Compound	Space group	System	Theory	Remark	Enthalpy of formation [eV/atom]
Cu1 Ir1 Mo1 W1	Pmm2	-	LAK	doubtful: it includes the strain energy of another functional's geometry	0.00
As1 B1 In1 Sb1	R3m	-	revPBE	-	0.19
Se1 Sn1 Te1 Zn1	-	two-dimensional crystal	WC	doubtful: it includes the strain energy of another functional's geometry	-0.23
Se4 Sn3 Te2	P3m1	-	PET-OMAD-S (machine-learned potential)	doubtful: it includes the strain energy of another functional's geometry	-0.22
Cd2Au	I4/mcm	-	MACE-MPA-0 (machine-learned potential)	-	-0.14
C2 Ge2 Pb1 Si3	Amm2	-	MACE-MPA-0 (machine-learned potential)	doubtful: it relaxed to a cell whose proportions differ from the given one's by over 8%	0.41
Ge1 O8 Zr3	Cmmm	-	MACE-MPA-0 (machine-learned potential)	-	-3.01
Mn1 O7 Sb1 Tb2	Imma	-	PBE+U	-	-2.95
Fe1 Ge2 Na2 O6	Fdd2	-	PBE+U	-	-2.04
Al1 Ga1 O3	Cm	-	GGA-PBEsol	-	-2.44
Hg6 S1 Se5	P3m1	-	PET-MAD-S 1.6 (machine-learned potential)	-	-0.25
C1 Si2 Sn1	Pmm2	-	optB88-vdW	-	0.46
I1 Li1 N1 V1	P-6m2	-	LDA	doubtful: it includes the strain energy of another functional's geometry	-0.72
ordered SnS$_{1.6}$Se$_{0.4}$	P-3m1	ordered P-3m1 structure with 10% unlike-atom pairs	MACE-MPA-0+D3(BJ) (machine-learned potential)	-	-0.52
ordered Pt$_2$Ge$_{0.5}$Si$_{0.5}$	P-6	-	GGA-PBEsol	-	-0.52
Eu6Co6P17	I-43m	-	PBE+U	-	-0.66